(001) SrSiS$_3$ surface [C2/m], terminated by SrS$_3$ over 2 Si
functional: DFT (r2SCAN)
surface energy per unit area: 0.24 J m⁻²